{"compound": "hydroxylated wurtzite ZnO(0001), with 5.6 bridging OH per nm²", "system": "Zn atom (bonded to 2 C, and to O and 2 Zn of the surface) of intact adsorbed ZnEt2, coverage 0.92 per nm²", "method": "HSE06 ΔSCF on r²SCAN+rVV10 geometries", "remark": "its lab check passed, but had no case like this; the slab has an unscreened polarization field; the slab's own field lowers the top's lines by roughly 0.2 eV against the substrate's; at best metastable, as a reacted form is lower; a bond of the surface opens", "Zn 2p3/2 chemical shift referenced to the substrate's own Zn 2p3/2 line [eV]": 1.17}